formula  space group  case  theory  remark  result
Ba5Pt2In  Fmmm  Cd substituting for In, 1 in 4  r2SCAN  -  substitution energy E_sub 0.6 eV
Zn3Ni2Pd2  R-3m, rhombohedral  (10-11) slab, t_film = 7.0 Å  r2SCAN  -  ⟨dNN⟩ 2.447 Å; film thickness (nucleus to nucleus) 6.040 Å; shortest interatomic contact 2.416 Å
La4H8Br3Cl  Pm  -  rev-vdW-DF2  -  mh* (harmonic average over directions) 0.586 m_e; ΔH_mix relative to LaH2Br (R-3m) and LaH2Cl (R-3m) 0.651 meV per atom
Ni3Mg2P  P63/mmc, hexagonal  (10-10) slab, t_film = 12.7 Å  BEEF-vdW  -  WF 4.2 eV
La2TeH4  R-3m, rhombohedral  -  SCAN+rVV10  doubtful: it includes the strain energy of another functional's geometry  heat of formation -1.0 eV atom⁻¹
NiBa2B2O6  C2/m, monoclinic  (010) slab, t_film = 7.9 Å  r2SCAN  -  E_vac − E_VBM 5.1 eV
MgSiPAs  Cc, monoclinic  (010) slab, t_film = 12.4 Å  HSE06  -  ⟨dNN⟩ 2.339 Å; film thickness (nucleus to nucleus) 11.23 Å; shortest interatomic contact 2.216 Å
Co3Zr2Hf  P-3m1, trigonal  (10-10) slab, t_film = 7.7 Å  HSE06  doubtful  WF 3.6 eV
Mo2W3Ge2Si8  C2/m, monoclinic  point defect In_Ge, 1 out of 6  HSE06  doubtful: it includes the strain energy of another functional's geometry  substitution energy E_sub 1.8 eV
Al2GaAsSb2  I-4m2, tetragonal  -  r2SCAN  -  mh* (harmonic average over directions) 0.163 m_e
CoNbAs  Pnma, orthorhombic  (010) slab, t_film = 7.4 Å  PBEsol  -  N(E) within ~0.2 eV of EF 1.027 states/eV per atom
Sn2S3Se  Cm, monoclinic  nanosheet, 2L  LDA  doubtful  electron effective mass m* 0.36 m_e